First-principles data

Calculations on AlO6Y3 in Cmc21, orthorhombic with DFT-r2SCAN yield a vib. free energy (50 K) of 68 meV atom⁻¹, a vib. free energy (100 K) of 67 meV atom⁻¹, a vib. free energy (200 K) of 59 meV atom⁻¹, a vib. free energy (298 K) of 44 meV atom⁻¹, a vib. free energy (600 K) of -38 meV atom⁻¹ and a vib. free energy (1000 K) of -202 meV atom⁻¹.
Calculations on MoN3Y in P21/m, monoclinic with DFT-r2SCAN yield a vib. free energy (50 K) of 73 meV atom⁻¹, a vib. free energy (100 K) of 72 meV atom⁻¹, a vib. free energy (200 K) of 63 meV atom⁻¹, a vib. free energy (298 K) of 48 meV atom⁻¹, a vib. free energy (600 K) of -34 meV atom⁻¹ and a vib. free energy (1000 K) of -198 meV atom⁻¹.
Calculations on ordered Sr0.2Ca0.8S in C2/m, monoclinic with DFT-r2SCAN yield a vib. free energy (50 K) of 35 meV atom⁻¹, a vib. free energy (100 K) of 33 meV atom⁻¹, a vib. free energy (200 K) of 18 meV atom⁻¹, a vib. free energy (298 K) of -7 meV atom⁻¹, a vib. free energy (600 K) of -127 meV atom⁻¹ and a vib. free energy (1000 K) of -346 meV atom⁻¹.
With r2SCAN+U, we obtain for KVOF3 in Pnma a vib. free energy (50 K) of 55 meV atom⁻¹, a vib. free energy (100 K) of 52 meV atom⁻¹, a vib. free energy (200 K) of 39 meV atom⁻¹, a vib. free energy (298 K) of 17 meV atom⁻¹, a vib. free energy (600 K) of -88 meV atom⁻¹ and a vib. free energy (1000 K) of -284 meV atom⁻¹.
Calculations on ordered Ga0.5Al0.5Sb in I-42d, tetragonal with r2SCAN+rVV10 yield a vib. free energy (50 K) of 31 meV atom⁻¹, a vib. free energy (100 K) of 27 meV atom⁻¹, a vib. free energy (200 K) of 6 meV atom⁻¹, a vib. free energy (298 K) of -25 meV atom⁻¹, a vib. free energy (600 K) of -164 meV atom⁻¹ and a vib. free energy (1000 K) of -407 meV atom⁻¹.
Calculations on As2Mg4O in I4/mmm, tetragonal with DFT-r2SCAN yield a vib. free energy (50 K) of 43 meV atom⁻¹, a vib. free energy (100 K) of 40 meV atom⁻¹, a vib. free energy (200 K) of 26 meV atom⁻¹, a vib. free energy (298 K) of 2 meV atom⁻¹, a vib. free energy (600 K) of -111 meV atom⁻¹ and a vib. free energy (1000 K) of -321 meV atom⁻¹.
With DFT-r2SCAN, we obtain for As2Be in C2/c, monoclinic a vib. free energy (50 K) of 54 meV atom⁻¹, a vib. free energy (100 K) of 52 meV atom⁻¹, a vib. free energy (200 K) of 39 meV atom⁻¹, a vib. free energy (298 K) of 18 meV atom⁻¹, a vib. free energy (600 K) of -84 meV atom⁻¹ and a vib. free energy (1000 K) of -276 meV atom⁻¹.
Calculations on BaFe2Se3 in Pmc21 with r2SCAN+rVV10 yield a vib. free energy (50 K) of 26 meV atom⁻¹, a vib. free energy (100 K) of 20 meV atom⁻¹, a vib. free energy (200 K) of -5 meV atom⁻¹, a vib. free energy (298 K) of -40 meV atom⁻¹, a vib. free energy (600 K) of -193 meV atom⁻¹ and a vib. free energy (1000 K) of -455 meV atom⁻¹.
With DFT-r2SCAN, we obtain for BeCdS2 in Pna21, orthorhombic a vib. free energy (50 K) of 51 meV atom⁻¹, a vib. free energy (100 K) of 48 meV atom⁻¹, a vib. free energy (200 K) of 35 meV atom⁻¹, a vib. free energy (298 K) of 13 meV atom⁻¹, a vib. free energy (600 K) of -94 meV atom⁻¹ and a vib. free energy (1000 K) of -293 meV atom⁻¹.
With r2SCAN+rVV10, we obtain for Ag3As2K3 in R-3m, rhombohedral a vib. free energy (50 K) of 19 meV atom⁻¹, a vib. free energy (100 K) of 12 meV atom⁻¹, a vib. free energy (200 K) of -16 meV atom⁻¹, a vib. free energy (298 K) of -56 meV atom⁻¹, a vib. free energy (600 K) of -223 meV atom⁻¹ and a vib. free energy (1000 K) of -504 meV atom⁻¹.
With DFT-r2SCAN, we obtain for Ag2O4Se in Fddd, orthorhombic a vib. free energy (50 K) of 55 meV atom⁻¹, a vib. free energy (100 K) of 50 meV atom⁻¹, a vib. free energy (200 K) of 30 meV atom⁻¹, a vib. free energy (298 K) of 2 meV atom⁻¹, a vib. free energy (600 K) of -121 meV atom⁻¹ and a vib. free energy (1000 K) of -340 meV atom⁻¹.
With r2SCAN+rVV10, we obtain for Br4K2Pt in P4/mmm, tetragonal a vib. free energy (50 K) of 19 meV atom⁻¹, a vib. free energy (100 K) of 11 meV atom⁻¹, a vib. free energy (200 K) of -18 meV atom⁻¹, a vib. free energy (298 K) of -59 meV atom⁻¹, a vib. free energy (600 K) of -229 meV atom⁻¹ and a vib. free energy (1000 K) of -515 meV atom⁻¹.
With r2SCAN+rVV10, we obtain for C7H5CuN3O2 in Pnma, orthorhombic a vib. free energy (50 K) of 181 meV atom⁻¹, a vib. free energy (100 K) of 180 meV atom⁻¹, a vib. free energy (200 K) of 173 meV atom⁻¹, a vib. free energy (298 K) of 162 meV atom⁻¹, a vib. free energy (600 K) of 108 meV atom⁻¹ and a vib. free energy (1000 K) of -4 meV atom⁻¹.
Calculations on BRbS2 in R-3c, rhombohedral with r2SCAN+rVV10 yield a vib. free energy (50 K) of 55 meV atom⁻¹, a vib. free energy (100 K) of 49 meV atom⁻¹, a vib. free energy (200 K) of 29 meV atom⁻¹, a vib. free energy (298 K) of 1 meV atom⁻¹, a vib. free energy (600 K) of -125 meV atom⁻¹ and a vib. free energy (1000 K) of -347 meV atom⁻¹.
With DFT-r2SCAN, we obtain for PbS2 in I4/mcm, tetragonal a vib. free energy (50 K) of 27 meV atom⁻¹, a vib. free energy (100 K) of 20 meV atom⁻¹, a vib. free energy (200 K) of -7 meV atom⁻¹, a vib. free energy (298 K) of -45 meV atom⁻¹, a vib. free energy (600 K) of -203 meV atom⁻¹ and a vib. free energy (1000 K) of -471 meV atom⁻¹.
Calculations on BaN2Si in Cmce, orthorhombic with DFT-r2SCAN yield a vib. free energy (50 K) of 79 meV atom⁻¹, a vib. free energy (100 K) of 77 meV atom⁻¹, a vib. free energy (200 K) of 66 meV atom⁻¹, a vib. free energy (298 K) of 49 meV atom⁻¹, a vib. free energy (600 K) of -36 meV atom⁻¹ and a vib. free energy (1000 K) of -202 meV atom⁻¹.
Calculations on GeNiSc in Pnma, orthorhombic with DFT-r2SCAN yield a vib. free energy (50 K) of 34 meV atom⁻¹, a vib. free energy (100 K) of 31 meV atom⁻¹, a vib. free energy (200 K) of 16 meV atom⁻¹, a vib. free energy (298 K) of -11 meV atom⁻¹, a vib. free energy (600 K) of -135 meV atom⁻¹ and a vib. free energy (1000 K) of -358 meV atom⁻¹.
With DFT-r2SCAN, we obtain for CV2 in P-3m1, trigonal a vib. free energy (50 K) of 75 meV atom⁻¹, a vib. free energy (100 K) of 75 meV atom⁻¹, a vib. free energy (200 K) of 69 meV atom⁻¹, a vib. free energy (298 K) of 56 meV atom⁻¹, a vib. free energy (600 K) of -16 meV atom⁻¹ and a vib. free energy (1000 K) of -167 meV atom⁻¹.
Calculations on AsRhTe in P213, cubic with DFT-r2SCAN yield a vib. free energy (50 K) of 33 meV atom⁻¹, a vib. free energy (100 K) of 30 meV atom⁻¹, a vib. free energy (200 K) of 14 meV atom⁻¹, a vib. free energy (298 K) of -13 meV atom⁻¹, a vib. free energy (600 K) of -139 meV atom⁻¹ and a vib. free energy (1000 K) of -365 meV atom⁻¹.
With DFT-r2SCAN, we obtain for FePtSb2Zr2 in I-42d, tetragonal a vib. free energy (50 K) of 31 meV atom⁻¹, a vib. free energy (100 K) of 28 meV atom⁻¹, a vib. free energy (200 K) of 10 meV atom⁻¹, a vib. free energy (298 K) of -19 meV atom⁻¹, a vib. free energy (600 K) of -150 meV atom⁻¹ and a vib. free energy (1000 K) of -384 meV atom⁻¹.
Calculations on Cl3CuRb in C2/c, monoclinic with r2SCAN+rVV10 yield a vib. free energy (50 K) of 25 meV atom⁻¹, a vib. free energy (100 K) of 19 meV atom⁻¹, a vib. free energy (200 K) of -6 meV atom⁻¹, a vib. free energy (298 K) of -42 meV atom⁻¹, a vib. free energy (600 K) of -197 meV atom⁻¹ and a vib. free energy (1000 K) of -461 meV atom⁻¹.
With DFT-r2SCAN, we obtain for CuGaMg2Se4 in I-42m, tetragonal a vib. free energy (50 K) of 31 meV atom⁻¹, a vib. free energy (100 K) of 27 meV atom⁻¹, a vib. free energy (200 K) of 7 meV atom⁻¹, a vib. free energy (298 K) of -24 meV atom⁻¹, a vib. free energy (600 K) of -161 meV atom⁻¹ and a vib. free energy (1000 K) of -402 meV atom⁻¹.
With r2SCAN+rVV10, we obtain for K2PtSe2 in Immm, orthorhombic a vib. free energy (50 K) of 23 meV atom⁻¹, a vib. free energy (100 K) of 18 meV atom⁻¹, a vib. free energy (200 K) of -7 meV atom⁻¹, a vib. free energy (298 K) of -43 meV atom⁻¹, a vib. free energy (600 K) of -197 meV atom⁻¹ and a vib. free energy (1000 K) of -461 meV atom⁻¹.
Calculations on C5N3Zr8 in R-3m, rhombohedral with DFT-r2SCAN yield a vib. free energy (50 K) of 66 meV atom⁻¹, a vib. free energy (100 K) of 66 meV atom⁻¹, a vib. free energy (200 K) of 58 meV atom⁻¹, a vib. free energy (298 K) of 44 meV atom⁻¹, a vib. free energy (600 K) of -38 meV atom⁻¹ and a vib. free energy (1000 K) of -201 meV atom⁻¹.
Calculations on C3N6Sc2 in R-3c, rhombohedral with DFT-r2SCAN yield a vib. free energy (50 K) of 112 meV atom⁻¹, a vib. free energy (100 K) of 111 meV atom⁻¹, a vib. free energy (200 K) of 104 meV atom⁻¹, a vib. free energy (298 K) of 91 meV atom⁻¹, a vib. free energy (600 K) of 21 meV atom⁻¹ and a vib. free energy (1000 K) of -121 meV atom⁻¹.
With r2SCAN+U, we obtain for AlMoO6Sc2 in R3, rhombohedral a vib. free energy (50 K) of 73 meV atom⁻¹, a vib. free energy (100 K) of 72 meV atom⁻¹, a vib. free energy (200 K) of 67 meV atom⁻¹, a vib. free energy (298 K) of 54 meV atom⁻¹, a vib. free energy (600 K) of -19 meV atom⁻¹ and a vib. free energy (1000 K) of -170 meV atom⁻¹.
With DFT-r2SCAN, we obtain for Bi2O5Sr2 in Pnma, orthorhombic a vib. free energy (50 K) of 47 meV atom⁻¹, a vib. free energy (100 K) of 43 meV atom⁻¹, a vib. free energy (200 K) of 27 meV atom⁻¹, a vib. free energy (298 K) of 1 meV atom⁻¹, a vib. free energy (600 K) of -116 meV atom⁻¹ and a vib. free energy (1000 K) of -329 meV atom⁻¹.
Calculations on Al2FeTi in F-43m, cubic with DFT-r2SCAN yield a vib. free energy (50 K) of 47 meV atom⁻¹, a vib. free energy (100 K) of 46 meV atom⁻¹, a vib. free energy (200 K) of 35 meV atom⁻¹, a vib. free energy (298 K) of 15 meV atom⁻¹, a vib. free energy (600 K) of -87 meV atom⁻¹ and a vib. free energy (1000 K) of -280 meV atom⁻¹.
Calculations on Rb2PbCl6 in Fm-3m with r2SCAN+rVV10 yield a vib. free energy (50 K) of 21 meV atom⁻¹, a vib. free energy (100 K) of 13 meV atom⁻¹, a vib. free energy (200 K) of -16 meV atom⁻¹, a vib. free energy (298 K) of -56 meV atom⁻¹, a vib. free energy (600 K) of -224 meV atom⁻¹ and a vib. free energy (1000 K) of -506 meV atom⁻¹.
Calculations on La4N2Se2S in C2/m with DFT-r2SCAN yield a vib. free energy (50 K) of 35 meV atom⁻¹, a vib. free energy (100 K) of 31 meV atom⁻¹, a vib. free energy (200 K) of 11 meV atom⁻¹, a vib. free energy (298 K) of -19 meV atom⁻¹, a vib. free energy (600 K) of -154 meV atom⁻¹ and a vib. free energy (1000 K) of -390 meV atom⁻¹.
With DFT-r2SCAN, we obtain for CaF3In in R3m, rhombohedral a vib. free energy (50 K) of 36 meV atom⁻¹, a vib. free energy (100 K) of 31 meV atom⁻¹, a vib. free energy (200 K) of 13 meV atom⁻¹, a vib. free energy (298 K) of -16 meV atom⁻¹, a vib. free energy (600 K) of -147 meV atom⁻¹ and a vib. free energy (1000 K) of -379 meV atom⁻¹.
Calculations on Ag2AsBa2P in P-6m2, hexagonal with r2SCAN+rVV10 yield a vib. free energy (50 K) of 21 meV atom⁻¹, a vib. free energy (100 K) of 14 meV atom⁻¹, a vib. free energy (200 K) of -13 meV atom⁻¹, a vib. free energy (298 K) of -52 meV atom⁻¹, a vib. free energy (600 K) of -215 meV atom⁻¹ and a vib. free energy (1000 K) of -490 meV atom⁻¹.